DFT results

Compound & Space group & System & Theory & Remark & Result \\
\hline
Ge$_{0.9}$Si$_{0.1}$O$_{1.71}$N$_{0.19}$/GaN & - & - & DFT-r2SCAN & a learned potential made the glass & gate insulator density ρ$_{ins}$ 3.58 g cm⁻³; insulator's high-frequency relative permittivity ε$_∞$ 2.75 \\
Pnma LaLuO3(100) on F-43m BAs(110) & - & - & r²SCAN+rVV10 & - & interface separation energy 1.53 J/m²; shortest film–substrate distance 1.42 angstrom; dipole-induced potential shift at the interface -2.21 eV \\
In$_{0.1875}$Al$_{0.125}$Ga$_{0.6875}$As/Al$_{0.5}$Ga$_{0.5}$As$_{0.8125}$P$_{0.1875}$ heterojunction, strained to GaAs (001) & - & - & HSE06 + spin-orbit coupling & - & ΔE$_c$ (Al$_{0.5}$Ga$_{0.5}$As$_{0.8125}$P$_{0.1875}$ relative to In$_{0.1875}$Al$_{0.125}$Ga$_{0.6875}$As) 0.324 eV; ΔE$_v$ (In$_{0.1875}$Al$_{0.125}$Ga$_{0.6875}$As relative to Al$_{0.5}$Ga$_{0.5}$As$_{0.8125}$P$_{0.1875}$) 0.358 eV; calculated band gap of In$_{0.1875}$Al$_{0.125}$Ga$_{0.6875}$As 1.23 eV; calculated band gap of Al$_{0.5}$Ga$_{0.5}$As$_{0.8125}$P$_{0.1875}$ 1.91 eV \\
AgYTe$_2$(101)/InP(111)A interface, coincidence cell 3 & - & - & r²SCAN+rVV10 with HSE06 band edges & - & ΔE$_v$ (AgYTe$_2$ relative to InP) 0.534 eV; ΔE$_c$ (AgYTe$_2$ relative to InP) 0.589 eV \\
beta-quartz-type aluminum orthoarsenate & - & - & DFT-r2SCAN & - & electronic contribution to the dielectric constant from r2SCAN 2.32 \\
InGaO$_3$(10$\bar{1}$2) grown on ZrSe$_2$(0001), coincidence cell 2 & - & - & r²SCAN+rVV10 & - & interface separation energy 0.355 J/m²; shortest film–substrate distance 2.12 angstrom; dipole-induced potential shift at the interface 0.239 eV \\
NdSF(001)/GaAs(100) interface & - & - & r²SCAN+rVV10 with HSE06 band edges & 4f levels left out & ΔE$_v$ (NdSF relative to GaAs) -2.21 eV; ΔE$_c$ (NdSF relative to GaAs) -1.46 eV \\
SrSn$_2$As$_2$(0001) grown on AlSb(111)B & - & - & r²SCAN+rVV10 & this method failed a lab check: work of separation & interface separation energy 0.850 J/m² \\
CsGeI$_3$(11$\bar{2}$0) contacted by Cu(110) & - & - & r²SCAN+rVV10 with HSE06 band edges & this method failed a lab check: a barrier's change between two metals on one substrate & E$_c$ − E$_F$ at the interface 1.40 eV; E$_F$ − E$_v$ at the interface -0.335 eV \\
Fe(100)/1L-MoSe$_2$ & - & - & r²SCAN+rVV10 with HSE06 band edges & this method failed a lab check: a barrier's change between two contacts, against spectra & E$_c$ − E$_F$ at the interface 0.508 eV; E$_F$ − E$_v$ at the interface 1.30 eV \\
Mn$_3$Ga(100) grown on Cu(110), coincidence cell 2 & - & - & r²SCAN+rVV10 & - & interface separation energy 3.09 J/m²; shortest film–substrate distance 2.33 angstrom; junction contact potential 0.0432 eV \\
WS$_2$(0001) grown on tetragonal HfO$_2$(101) & - & - & r²SCAN+rVV10 & - & interface separation energy 0.362 J/m²; shortest film–substrate distance 2.97 angstrom; dipole-induced potential shift at the interface -0.0838 eV \\
α-NaFeO2-type HfSrN$_2$ & - & - & r²SCAN+rVV10 & - & minimal coincident interface area (MCIA) with Si(001) at 2% tolerance 177 Å²; misfit strain for the best simple lattice match to Si(001) 15.4 % \\
MgO(100) grown on SrBi$_2$O$_4$(100) & - & - & r²SCAN+rVV10 & - & interface separation energy 0.350 J/m²; shortest film–substrate distance 2.57 angstrom; dipole-induced potential shift at the interface 0.372 eV \\
Ge(001) contacted by Rh & - & - & DFT-r2SCAN & - & specific interfacial energy -1.29 J/m² \\
amorphous SiO$_2$–HfO$_2$ dielectric stack incorporating a layer of Al–La–O with cation fractions of 50% Al and 50% La & - & - & DFT-r2SCAN & a learned potential made the glass & Δt (thickness added to the stack) 2.48 angstrom; energy per cation with respect to the bulk crystalline oxide -0.115 eV \\
Ca$_2$SiO$_4$(110) grown on MgGeN$_2$(100), coincidence cell 3 & - & - & r²SCAN+rVV10 & - & interface separation energy 1.42 J/m²; shortest film–substrate distance 1.81 angstrom; dipole-induced potential shift at the interface -3.73 eV \\
AlInAs$_2$(001) [zincblende (100)]/BaMoO$_4$(001) interface & - & - & r²SCAN+rVV10 with HSE06 band edges & - & ΔE$_v$ (AlInAs$_2$ relative to BaMoO$_4$) 4.42 eV; ΔE$_c$ (AlInAs$_2$ relative to BaMoO$_4$) 0.289 eV \\
CuRhO$_2$(10$\bar{1}$1) grown on AgAlTe$_2$(103), coincidence cell 2 & - & - & r²SCAN+rVV10 & - & interface separation energy 2.02 J/m²; shortest film–substrate distance 1.76 angstrom; dipole-induced potential shift at the interface 0.176 eV \\
Yb on GaAs(001) & - & - & DFT-r2SCAN & - & specific interfacial energy -2.67 J/m² \\
Nb$_2$O$_5$(100) contacted by TiAl(101) & - & - & r²SCAN+rVV10 with HSE06 band edges & this method failed a lab check: a barrier's change between two metals on one substrate & E$_c$ − E$_F$ at the interface 0.197 eV; E$_F$ − E$_v$ at the interface 3.91 eV \\
LuMg(110) grown on Sr$_3$GeO(100) & - & - & r²SCAN+rVV10 & - & shortest film–substrate distance 2.85 angstrom; dipole-induced potential shift at the interface 1.82 eV \\
Ir3Hf on amorphous HfSiO4 & - & - & DFT-r2SCAN & a learned potential made the glass & vacuum work function of the separated metal slab 3.86 eV; unrelaxed interfacial separation energy per unit area 2.11 J/m² \\
In$_{0.375}$Al$_{0.1875}$Ga$_{0.4375}$As/GaAsSb (Sb fraction 0.125) heterojunction, strained to InP (001) & - & - & HSE06 + spin-orbit coupling & - & ΔE$_c$ (GaAs$_{0.875}$Sb$_{0.125}$ relative to In$_{0.375}$Al$_{0.1875}$Ga$_{0.4375}$As) -0.0421 eV; ΔE$_v$ (In$_{0.375}$Al$_{0.1875}$Ga$_{0.4375}$As relative to GaAs$_{0.875}$Sb$_{0.125}$) -0.315 eV; calculated band gap of In$_{0.375}$Al$_{0.1875}$Ga$_{0.4375}$As 0.926 eV; calculated band gap of GaAs$_{0.875}$Sb$_{0.125}$ 0.569 eV \\
tetragonal HfO$_2$(100) contacted by PdAs$_2$(110) & - & - & r²SCAN+rVV10 with HSE06 band edges & this method failed a lab check: a barrier's change between two metals on one substrate & E$_c$ − E$_F$ at the interface 2.54 eV; E$_F$ − E$_v$ at the interface 3.76 eV \\
monolayer MoSe2 on TiSe2 & - & - & r²SCAN+rVV10 with HSE06 band edges & this method failed a lab check: a barrier's change between two contacts, against spectra & E$_c$ − E$_F$ at the interface 1.53 eV; E$_F$ − E$_v$ at the interface 0.276 eV \\
Na$_2$Te(111)/Cu$_2$O(111) interface & - & - & r²SCAN+rVV10 with HSE06 band edges & - & ΔE$_v$ (Na$_2$Te relative to Cu$_2$O) -0.942 eV; ΔE$_c$ (Na$_2$Te relative to Cu$_2$O) -0.174 eV \\
BaCaGeS4 & P21/m & - & r²SCAN+rVV10 & - & magnetic moment 0.00 μB per atom \\
Fm-3m Ag(110) on I23 Bi12SiO20(110) & - & - & r²SCAN+rVV10 & - & shortest film–substrate distance 2.27 angstrom; dipole-induced potential shift at the interface 0.673 eV \\
Ga3O3(PO4) & R3m & (11-20) surface & DFT-r2SCAN & - & surface energy 1.96 J/m² \\
cubic GaN(110) grown on monoclinic Ga$_2$O$_3$(100) & - & - & r²SCAN+rVV10 & - & interface separation energy 1.52 J/m²; shortest film–substrate distance 1.98 angstrom; dipole-induced potential shift at the interface 0.706 eV \\
Fm-3m Cu(100) on P-4m2 AlGaAs2(001) [zincblende (100)] & - & - & r²SCAN+rVV10 & this method failed a lab check: work of separation & interface separation energy 1.68 J/m² \\